crystal	case	functional	remark	solution energy with chemical potentials set by B1 SrO and m-ZrO2 [eV per Sr]	vacuum-level step change abs(ΔE_vac(doped) − ΔE_vac(undoped)) [eV]
slab model of the antipolar orthorhombic Pbca ZrO2 (001) surface (free-standing, 6 cation layers)	Miller indices referred to a 10.1 × 5.3 × 5.1 Å cell, clean surfaces, 1 Sr substituting for Zr and 1 O vacancy per 53 Å² cell, dopants in the central layers	LDA on r²SCAN+rVV10 geometries	not checked against measurements; the doped film is only metastable; includes a rearrangement of a face	0.719	0.28